r2SCAN meta-GGA run on IrTaTi₂ (P4/mmm) finished: formation energy per atom = -0.55 eV atom⁻¹
PBEsol+D3(BJ) run on HgBeSiSe₄ (I-4) finished: formation energy per atom = -0.42 eV atom⁻¹
GGA-PBEsol run on Ag₄ScCa₂Ge₃ (P-4m2) finished: formation energy per atom = -0.37 eV atom⁻¹
BEEF-vdW run on MnSc₂GeO₆ (R3) (remark: doubtful: it includes the strain energy of another functional's geometry) finished: formation energy per atom = -2.57 eV atom⁻¹
MACE-MPA-0 (machine-learned potential) run on Cu₃Mo (Pm-3n) finished: formation energy per atom = 0.49 eV atom⁻¹
r2SCAN meta-GGA run on TiHf₄N₄ (I4/m) finished: formation energy per atom = -1.80 eV atom⁻¹
GGA-PBEsol run on Au₅Mn (Amm2) (remark: not the ground state) finished: formation energy per atom = 0.02 eV atom⁻¹
revTPSS run on ScPt5Sb (P4/mmm) (remark: doubtful: it includes the strain energy of another functional's geometry) finished: formation energy per atom = -0.73 eV atom⁻¹
GGA-PBEsol run on Cu₂Ag₂Pt₃ (C2/m) finished: formation energy per atom = -0.02 eV atom⁻¹
GGA-PBEsol run on Al₂AuIn₃Sb₆ (Pmm2) finished: formation energy per atom = -0.01 eV atom⁻¹
MACE-MPA-0 (machine-learned potential) run on Cr₆Zr₇ (R-3m) finished: formation energy per atom = 0.16 eV atom⁻¹
PBEsol+D3(BJ) run on SnLi₂MgS₄ (I-42m) finished: formation energy per atom = -1.18 eV atom⁻¹